We ran DFT (LDA) on orthorhombic GaAlNP (Pmc2_1, no. 26) (external pressure of 6 GPa) and found that its theoretical smallest direct gap is 0.373 eV.
When CaZn3Se4 (P-43m) is calculated with PET-MAD-S 1.6 (machine-learned potential), the energy of formation is -1.08 eV per atom.
We ran hybrid DFT (HSE06) on monoclinic Mg2Sc2MoWO8 (C2/m, no. 12) (remark: not the ground state) and found that its theoretical smallest direct gap is 1.953 eV and its largest spin moment on one atom is 1.710 μB.
We ran DFT-PBEsol on monoclinic InB3Sb2As2 (Cm, no. 8) and found that its density of states within about 0.2 eV of the Fermi level is 0.180 states/eV per atom.
When cubic MgScCuSn (F-43m, no. 216) is calculated with DFT (r2SCAN) (remark: doubtful), the density of states within about 0.2 eV of the Fermi level is 0.370 states/eV per atom and the mean Fermi velocity is 4.852 10⁵ m/s.
We ran WC on Rb3OBr (Pm-3m) and found that its mean electron mass is 0.30 electron masses.
When NbAl3 (phase not stated) is measured, the band gap is 0 eV (metallic, no gap). We ran HISS on tetragonal niobium trialuminide (P4/mmm, no. 123) and found that its theoretical band gap is 0.00 eV.
We ran HSEsol on tetragonal Ti2ZnGe (P4/mmm, no. 123) and found that its elastic Debye temperature is 484.8 K.
When trigonal ZrSn2S2Se4 (P3m1, no. 156) (uniaxial [0001] strain of -2.4%) is calculated with rVV10 (remark: without LO-TO splitting), the top optical phonon is 292 cm⁻¹.
We ran DFT-PBEsol on monoclinic BaSrMo2O8 (Pm, no. 6) (+0.8% isotropic strain within the (100) plane) and found that its volume is 16.1 Å³ per atom.
We ran PET-OMat-S (machine-learned potential) on tetragonal Rb2YbCl4 (I4/mmm, no. 139) and found that its lowest optical phonon at the zone centre (negative if imaginary) is 35.07 cm⁻¹.
We ran TASK on CaIrSn (P4/nmm) (+3% biaxial strain in the (001) plane, other dimensions held) and found that its density of states within about 0.2 eV of the Fermi level is 0.509 states/eV per atom.
When monoclinic Pb5SnS2Te4 (Pm, no. 6) (-3.6% isotropic strain within the (100) plane) is calculated with r2SCAN+rVV10, the volume is 30.2 Å³ per atom.
We ran optB88-vdW on GaIn4As3Sb2 (R3m) (remark: doubtful: it includes the strain energy of another functional's geometry) and found that its energy of formation is -0.15 eV per atom.
When trigonal Ac2PH2Br (P-3m1, no. 164) is calculated with DFT (r2SCAN), the lattice constant a is 4.297 Å, the lattice constant c is 8.460 Å, the density is 6.961 g/cm³, the mean distance to the nearest neighbour is 2.721 Å and the mean distance from P to its 12 nearest neighbours is 3.198 Å.
When trigonal AuAg (P-3m1, no. 164) is calculated with PBEsol+SOC, the density of states within about 0.2 eV of the Fermi level is 0.312 states/eV per atom and the mean Fermi velocity is 11.75 10⁵ m/s.
We ran GAM on trigonal RbScGeCl6 (P312, no. 149) and found that its theoretical smallest direct gap is 3.228 eV.
When LuNa2GaS4 (I-4) is calculated with DFT (r2SCAN), the density is 3.369 g/cm³, the mean distance to the nearest neighbour is 2.444 Å, the lattice constant a is 6.383 Å, the lattice constant c is 10.14 Å and the mean distance from the Na site to its 4 nearest neighbours is 2.793 Å.
When tetragonal InRh2NiC (P4/mmm, no. 123) (constrained to the MgRh2NiC lattice) is calculated with vdW-DF-cx, the net moment is 0.00 μB per atom.
We ran DFT (r2SCAN) on rhombohedral Cd2Zn3SeTe4 (R3m, no. 160) and found that its volume is 29.9 Å³ per atom.
When monoclinic CdCuAg4 (C2/m, no. 12) is calculated with DFT-PBEsol (remark: without LO-TO splitting), the top optical phonon is 185 cm⁻¹.
We ran PBEsol+D3(BJ) on Sr4SSe3 (Cmmm) and found that its hole mass (harmonic mean over directions) is 0.440 m_e.
When monoclinic Li3AlGa2O6 (C2/m, no. 12) is calculated with DFT (r2SCAN), the static permittivity is 13.8.
We ran HSE06+D3(BJ) on HfZr2S6 (P-31m) and found that its theoretical band gap is 1.43 eV.
We ran hybrid DFT (HSE06) on hexagonal LaCu2Sn3 (P6/mmm, no. 191) (constrained to the LaCu2Ga3 lattice) and found that its lowest optical phonon at the zone centre (negative if imaginary) is -76.61 cm⁻¹.
When Ca7MgSeSTe6 (Pm) is calculated with DFT-PBEsol, the mean electron mass is 0.55 electron masses.
We ran PBEsol+DMFT on trigonal NbSnSSe3 (P3m1, no. 156) and found that its largest lasting moment of a d shell in the paramagnet is 0.266 μB, its largest instantaneous moment of a d shell is 1.706 μB and its mass enhancement of the quasiparticles is 1.196.
We ran GFN1-xTB (tight binding) on anatase titanium dioxide (+1.6% biaxial (001) strain at constant perpendicular cell length) and found that its energy relative to the unstrained cell is 5.580 meV/atom and its mean in-plane stress, positive in tension is 5.228 GPa.
When orthorhombic Ta2WVC4 (Amm2, no. 38) is calculated with DFT (r2SCAN), the theoretical band gap is 0.00 eV.
When CdHfN2 (R-3m) is calculated with revTPSS (remark: doubtful), the hole mass (harmonic mean over directions) is 0.588 m_e.
We ran hybrid DFT (HSE06) on tetragonal TiMnGa (I4mm, no. 107) and found that its theoretical smallest direct gap is 0.569 eV, its hole mass (harmonic mean over directions) is 1.595 m_e, its shear modulus (Hill average) is 102.2 GPa, its Young's modulus (Hill average) is 255.0 GPa, its elastic constant C11 is 317.4 GPa and its elastic constant C12 is 104.3 GPa.
We ran OFR2 on hexagonal AgMg5 (P-62m, no. 189) and found that its theoretical band gap is 0.00 eV.